compound, symmetry, theory, E_form [eV/atom]
Hf3NSi, No. 63, DFT (r2SCAN), -1.25